Within EAM (force field), Co6PdPtNi [Cm] is found to have a polycrystalline shear wave velocity of 2.257 km s⁻¹ and a Debye temperature derived from elastic moduli of 331.4 K.
Within PET-OMat-S (machine-learned potential), a substitutional Ti impurity at the Zr site (Ti<sub>Zr</sub>) in tetragonal Hf<sub>4</sub>ZrCu [P4/mmm] (1-in-4 replacement) is found to have a substitution energy of 0.21 eV.
Within BEEF-vdW, a neutral Mn monovacancy (V<sub>Mn</sub>) in trigonal Ba<sub>3</sub>Mn<sub>2</sub>WO<sub>9</sub> [P-3m1] (30-atom supercell, elemental reference states) (remark: doubtful: it includes the strain energy of another functional's geometry) is found to have an E<sub>form</sub> of 3.55 eV.
Within PBEsol, monoclinic Ti<sub>10</sub>B<sub>5</sub>CSi<sub>4</sub> [Pm] is found to have a calculated band gap E<sub>g</sub> of 0.00 eV.
Ba2Cu2S3O [Fmmm] was studied in r²SCAN, where its density equals 4.803 g/cm3, its average distance from each atom to its closest neighbor equals 2.415 Å, its unit cell dimension a equals 8.605 Å, its cell length b equals 9.037 Å, its cell length c equals 9.140 Å and its average distance between O and its 2 nearest neighbours equals 1.980 Å.
Within BEEF-vdW, neutral Pd on the Fe site (Pd<sub>Fe</sub>) (next to 10 Ni and 2 Pt) in orthorhombic Fe<sub>3</sub>PtPdNi<sub>7</sub> [Pmm2] (supercell size: 48 atoms) is found to have a density of electronic states g(E) within roughly 0.4 eV on either side of the Fermi level of 0.900 states/eV per atom, a spin polarisation of the electronic states near the Fermi level of -59.79 %, a net spin magnetic moment per cell of 53.28 μ_B and a maximum local spin moment of 3.018 μ_B.
hexagonal TaRuGe(11-20) surface [P-6m2] (6.4 Å thick film) was studied in r²SCAN+rVV10, where its E<sub>vac</sub> − E<sub>F</sub> equals 4.63 eV.
Within HSE06, Cu substituting for Pt in PtB [R-3m] (1 in 14) is found to have a substitution energy of 1.35 eV.
Within HSE06, Ca substituting for Ba (18-fold site) in Ba3Ir4Ge16 [Fmmm] (1 in 6) is found to have a substitution energy of 0.78 eV.
tetragonal Zn<sub>5</sub>S<sub>4</sub>Te(100) surface [I-4] (13.0 Å thick film) was studied in HSE06, where its average distance from each atom to its closest neighbor equals 2.295 Å, its height difference between the highest and lowest nuclei in the film equals 12.62 Å and its smallest interatomic separation equals 2.138 Å.
orthorhombic NaO<sub>3</sub> [Imm2] was studied in PBEsol, where its density of electronic states g(E) within roughly 0.2 eV on either side of the Fermi level equals 0.361 states/eV per atom and its ⟨v<sub>F</sub>⟩ equals 2.107 10⁵ m/s.
Within HSE06, tetragonal Ti<sub>2</sub>FePt(110) surface [P4/mmm] (8.1 Å thick film) is found to have a density of electronic states g(E) within roughly 0.2 eV on either side of the Fermi level of 0.593 states/eV per atom.
orthorhombic Hg<sub>2</sub>Zn<sub>3</sub>Se<sub>4</sub>Te(010) surface [Imm2] (4.2 Å thick film) was studied in r²SCAN, where its ionization potential (IP) equals 5.02 eV.
Within PBEsol+DMFT, monoclinic Nb<sub>2</sub>CrFeRu<sub>2</sub> [C2/m] is found to have a highest long-lived on-site d-electron moment in the paramagnetic (PM) phase of 0.745 μ_B, a max. instantaneous d moment of 2.018 μ_B and a quasiparticle mass enhancement of 1.449.
Within r²SCAN, monoclinic InGa<sub>2</sub>Al<sub>2</sub>P<sub>5</sub>(010) surface [Cm] (5.9 Å thick film) is found to have an ionization potential (IP) of 5.73 eV.
A neutral Cr vacancy in CrCu7 [Fm-3m] (32-atom cell) was studied in PBEsol, where its density of electronic states g(E) within roughly 0.4 eV on either side of the Fermi level equals 0.412 states/eV per atom, its spin polarisation of the electronic states near the Fermi level equals 6.24 %, its net spin magnetic moment per cell equals 11.95 μ_B and its maximum local spin moment equals 3.244 μ_B.
Neutral Sn on the Pd site (Sn<sub>Pd</sub>) in tetragonal Pt<sub>6</sub>PdSn [P4/mmm] (supercell size: 32 atoms) was studied in r²SCAN, where its mean radial displacement of the defect's first coordination shell (positive outward) equals 0.010 Å and its displacement d<sub>max</sub> of the most displaced host atom equals 0.028 Å.
monoclinic TaRuSi(010) surface [P2<sub>1</sub>/m] (3.7 Å thick film) was studied in PBEsol, where its surface energy γ equals 2.74 J m-2.
Within r²SCAN, monoclinic Sc<sub>2</sub>Pt<sub>4</sub>Zn<sub>3</sub> [C2/m] is found to have a R at 589 nm of 55.56 %, a real refractive index (589 nm) of 3.035, an extinction coefficient k at 589 nm of 3.322, a real refractive index (193 nm) of 1.569 and an extinction coefficient k at 193 nm of 2.154.
Within BEEF-vdW, Ag4TeSe2S3 [C2/m] is found to have a density of electronic states g(E) within roughly 0.4 eV on either side of the Fermi level of 0.496 states/eV per atom.
Neutral vanadium on the Mo site (next to 4 Ge, 8 Mo and 2 V) in tetragonal VMo<sub>5</sub>Ge<sub>2</sub> [P-4m2] (32-atom supercell, elemental reference states) was studied in PBEsol, where its E<sub>form</sub> equals -0.50 eV.
Within r²SCAN, tetragonal CaMg<sub>2</sub>Y<sub>3</sub>(110) surface [P4/mmm] (7.9 Å thick film) is found to have an average distance from each atom to its closest neighbor of 3.293 Å, a height difference between the highest and lowest nuclei in the film of 5.502 Å and a smallest interatomic separation of 3.130 Å.
Within r²SCAN, a neutral Ge interstitial (Ge<sub>i</sub>) in hexagonal Sc<sub>4</sub>InGeC<sub>2</sub> [P-6m2] (32-atom supercell, elemental reference states) is found to have an E<sub>form</sub> of 1.41 eV.
The (010) surface of Sc4AsTe4 [C2/m] (6.0 Å film) was studied in r²SCAN+SOC, where its E<sub>vac</sub> − E<sub>F</sub> equals 4.08 eV.